First-principles data

[r2SCAN] FrRb2NaRu2O8 [#164]: average volume per atom = 18.9 Å3/atom
[r2SCAN] antiperovskite Er3InC: density ρ = 9.20 g/cc, signed distance to the hull of all other phases (positive above) = -163 meV atom⁻¹, density of states at the Fermi level = 0.07 per eV per atom
[PBEsol] Mn2Ga2Sn3Si2 [#139]: formation energy per atom = -0.18 eV/atom
[r2SCAN] CaMn2GeN4 [P1]: average volume per atom = 11.3 Å3/atom
[r²SCAN+rVV10] In2GeSe [#122]: magnetic moment = 0.00 μB per atom
[HSE06] MnGaVO4(AsO4) [#1] (remark: the magnetic order is undecided): magnetic moment = 0.33 μB per atom
[r2SCAN] MgFeGa [#15]: density ρ = 5.41 g/cc, signed distance to the hull of all other phases (positive above) = 6 meV atom⁻¹, E_coh per atom = 3.21 eV/atom, density of states at the Fermi level = 0.43 per eV per atom
[r2SCAN] LiBC2O6 [C2], (001) surface: ionization potential (IP) = 7.71 eV